Calculated properties

Calculations on KNa2ThF8 in I-4m2 with r2SCAN yield a Bader partial charge averaged over K sites of 0.89 e, a Bader partial charge averaged over Na sites of 0.92 e, a Bader partial charge averaged over Th sites of 3.01 e and a Bader partial charge averaged over F sites of -0.72 e.
With r2SCAN, we obtain for WMnRh6 in P4/mmm, tetragonal a Bader partial charge averaged over W sites of 1.15 e, a Bader partial charge averaged over Mn sites of 0.91 e and a Bader partial charge averaged over Rh sites of -0.34 e.
Calculations on Sr2CmO4 in Pbam with r2SCAN yield a Bader partial charge averaged over Sr sites of 1.58 e, a mean net Bader charge per curium atom of 2.22 e and a Bader partial charge averaged over O sites of -1.34 e.
With r²SCAN+rVV10, we obtain for Ca2GeTe4 in Pnma, orthorhombic a Bader partial charge averaged over Ca sites of 1.47 e, a Bader partial charge averaged over Ge sites of 0.51 e and a Bader partial charge averaged over Te sites of -0.86 e.
Calculations on Ga2V2O7 in C2/c, monoclinic with r²SCAN+U yield a Bader partial charge averaged over Ga sites of 2.01 e, a Bader partial charge averaged over V sites of 2.18 e and a Bader partial charge averaged over O sites of -1.20 e.
Calculations on Zr7N8 in P-1 with r2SCAN yield a Bader partial charge averaged over Zr sites of 2.13 e and a Bader partial charge averaged over N sites of -1.86 e.
With r2SCAN, we obtain for TaIrGe in F-43m, cubic a Bader partial charge averaged over Ta sites of 1.61 e, a Bader partial charge averaged over Ir sites of -1.65 e and a Bader partial charge averaged over Ge sites of 0.05 e.
With r²SCAN+rVV10, we obtain for C4H10CuIN2 in C2/m, monoclinic a Bader partial charge averaged over N sites of -1.09 e, a Bader partial charge averaged over H sites of 0.10 e, a Bader partial charge averaged over Cu sites of 0.48 e, a Bader partial charge averaged over C sites of 0.32 e and a Bader partial charge averaged over I sites of -0.55 e.
With r2SCAN, we obtain for Ca3Zn4Sn2 in C2/m a Bader partial charge averaged over Ca sites of 1.37 e, a Bader partial charge averaged over Zn sites of -0.44 e and a Bader partial charge averaged over Sn sites of -1.17 e.
Calculations on C9H17NO2 in P-1, triclinic with r²SCAN+rVV10 yield a Bader partial charge averaged over C sites of 0.24 e, a Bader partial charge averaged over H sites of 0.09 e, a Bader partial charge averaged over O sites of -1.28 e and a Bader partial charge averaged over N sites of -1.17 e.
Calculations on C3H2Cl3N3 in P21/c, monoclinic with r²SCAN+rVV10 yield a Bader partial charge averaged over C sites of 1.18 e, a Bader partial charge averaged over H sites of 0.51 e, a Bader partial charge averaged over N sites of -1.38 e and a Bader partial charge averaged over Cl sites of -0.14 e.
With r2SCAN, we obtain for La4MnOS6 in P63mc a Bader partial charge averaged over La sites of 1.97 e, a Bader partial charge averaged over Mn sites of 1.20 e, a Bader partial charge averaged over O sites of -1.36 e and a Bader partial charge averaged over S sites of -1.28 e.
With r2SCAN, we obtain for CuNiCo4S8 in F-43m, cubic a Bader partial charge averaged over Cu sites of 0.60 e, a Bader partial charge averaged over Ni sites of 0.62 e, a Bader partial charge averaged over Co sites of 0.78 e and a Bader partial charge averaged over S sites of -0.54 e.
With r²SCAN+rVV10, we obtain for C6H15Cl3N3Sc in P21/m, monoclinic a Bader partial charge averaged over N sites of -1.16 e, a Bader partial charge averaged over H sites of 0.06 e, a Bader partial charge averaged over Sc sites of 1.99 e, a Bader partial charge averaged over C sites of 0.46 e and a Bader partial charge averaged over Cl sites of -0.73 e.
Calculations on Y4GeSb2Se in P2/m, monoclinic with r²SCAN+rVV10 yield a Bader partial charge averaged over Y sites of 1.74 e, a Bader partial charge averaged over Ge sites of -2.02 e, a Bader partial charge averaged over Sb sites of -1.72 e and a Bader partial charge averaged over Se sites of -1.49 e.
Calculations on Ba2ZnSn2 in C2/m, monoclinic with r2SCAN yield a Bader partial charge averaged over Ba sites of 1.22 e, a Bader partial charge averaged over Zn sites of -0.27 e and a Bader partial charge averaged over Sn sites of -1.08 e.
Calculations on CuCdZnF6 in C2/c, monoclinic with r²SCAN+U yield a Bader partial charge averaged over Cu sites of 1.46 e, a Bader partial charge averaged over Cd sites of 1.55 e, a Bader partial charge averaged over Zn sites of 1.52 e and a Bader partial charge averaged over F sites of -0.75 e.
With r2SCAN, we obtain for KCuCrSe2S in P21/m, monoclinic a Bader partial charge averaged over K sites of 0.82 e, a Bader partial charge averaged over Cu sites of 0.42 e, a Bader partial charge averaged over Cr sites of 1.34 e, a Bader partial charge averaged over Se sites of -0.80 e and a Bader partial charge averaged over S sites of -0.98 e.
Calculations on PaPd6Cu in P4/mmm, tetragonal with r2SCAN yield a Bader partial charge averaged over Pa sites of 1.75 e, a Bader partial charge averaged over Pd sites of -0.33 e and a Bader partial charge averaged over Cu sites of 0.24 e.
With r2SCAN, we obtain for Ti2AuIn in Pmmn, orthorhombic a Bader partial charge averaged over Ti sites of 1.06 e, a Bader partial charge averaged over Au sites of -1.67 e and a Bader partial charge averaged over In sites of -0.46 e.
With r2SCAN, we obtain for WCrB2 in Amm2, orthorhombic a Bader partial charge averaged over W sites of 0.79 e, a Bader partial charge averaged over Cr sites of 0.90 e and a Bader partial charge averaged over B sites of -0.84 e.
With r2SCAN, we obtain for CoNi2Rh in I4/mmm, tetragonal a Bader partial charge averaged over Co sites of 0.33 e, a Bader partial charge averaged over Ni sites of 0.03 e and a Bader partial charge averaged over Rh sites of -0.39 e.
With r²SCAN+rVV10, we obtain for C5H4CaN2O5 in P21/c a Bader partial charge averaged over Ca sites of 1.68 e, a Bader partial charge averaged over C sites of 1.09 e, a Bader partial charge averaged over O sites of -1.29 e, a Bader partial charge averaged over N sites of -1.35 e and a Bader partial charge averaged over H sites of 0.50 e.
Calculations on C28H26N4S4 in P-1 with r²SCAN+rVV10 yield a Bader partial charge averaged over C sites of 0.12 e, a Bader partial charge averaged over H sites of 0.00 e, a Bader partial charge averaged over N sites of -1.24 e and a Bader partial charge averaged over S sites of 0.36 e.